amorphous InGaZnO4 of low density (5.24 g/cm³), O atom (bonded to 2 In and 1 Ga; 3.77 Å from the defect) at an O vacancy holding two H (charge +2; as one H on metal and a hydroxyl; the missing O was bonded to 2 Ga and 1 Zn; nearest metals Ga at 1.7 Å, Ga at 1.9 Å, In at 4.0 Å, Ga at 4.0 Å and Zn at 4.2 Å) by r²SCAN (remark: such values missed their lab check; a learned potential made the glass) → NQCC C_Q for ¹⁷O 4.77 MHz, quadrupole asymmetry parameter η 0.23